Al2ZrO5 (Cmcm, No. 63) was studied in rigid-ion Morse (force field), where its mean atomic volume equals 11.2 Å3/atom.

Within PBE, the (110) surface of Ni3Cd2Sn2 (C2/m) (8.0 Å film) is found to have a N(E) within ~0.2 eV of EF of 0.665 states/eV per atom.